DFT results

slab model of the orthorhombic Pca21 ZrO<sub>2</sub> (101) surface (free-standing, 8 cation layers), polar axis c, with 1 H2O taken up on each face per 37 Å² cell | r2SCAN+rVV10 (remark: not checked against measurements; it may have no barrier to the lower form; only metastable) | average M–O_2c bond length on the negative polar face 1.96 Å | mean Bader charge on O atoms coordinated to 2 cations on the negatively poled surface -1.24 e | average M–O_3c bond length on the negative polar face 2.13 Å | mean Bader charge on O atoms coordinated to 3 cations on the negatively poled surface -1.33 e | avg. OH–cation bond length (OH bound to 1 cation, negative polar face) 1.96 Å | mean atoms-in-molecules (AIM) charge of OH linked to 1 cation on the negatively poled face -0.63 e
a free-standing (201) film of 3 cation layers cut from antipolar orthorhombic (Pbca) HfO2, indexed on a 10.0 × 5.2 × 5.0 Å cell, bare | r2SCAN+rVV10 (remark: not checked against measurements; the film left that phase as it relaxed, and what it became depends on the search) | mean surface M–(μ_2-O) bond distance 2.02 Å | avg. Bader charge of surface O (CN = 2) -1.29 e | mean surface M–(μ_3-O) bond distance 2.14 Å | avg. Bader charge of surface O (CN = 3) -1.29 e
m-Hf<sub>0.5</sub>Zr<sub>0.5</sub>O<sub>2</sub> (111) slab in vacuum (P21/c, 5 cation layers), Hf and Zr in alternate planes, with 1 H2O taken up on each face per 49 Å² cell | r2SCAN+rVV10 (remark: not checked against measurements; sensitive to the arrangement of H) | avg. O bond length (O CN = 2, higher-E<sub>vac</sub> side) 2.02 Å | mean net atomic charge from Bader analysis for oxygen bonded to 2 cations at the surface with the higher vacuum energy level -1.29 e | avg. O bond length (O CN = 3, higher-E<sub>vac</sub> side) 2.14 Å | mean net atomic charge from Bader analysis for oxygen bonded to 3 cations at the surface with the higher vacuum energy level -1.33 e | avg. O bond length (O CN = 4, higher-E<sub>vac</sub> side) 2.20 Å | mean net atomic charge from Bader analysis for oxygen bonded to 4 cations at the surface with the higher vacuum energy level -1.35 e